DFT results

Formula & Case & Method & Remark & Change in the same atom's Ti 2p binding energy on introducing the defect [eV] \\
\hline
amorphous HfO2 between TiN(001) electrodes & Ti atom (bonded to 4 N at 2.00 to 2.12 Å and 1 O at 2.17 Å; 2.3 Å from the defect's centre; in the electrode's outer plane) at an N vacancy (in the electrode's outer plane) in a stack & LAK ΔSCF on r²SCAN geometries & atoms' shifts narrowly missed their lab check; one small model of the interface; the stack has a lower, rebuilt form & -0.22 \\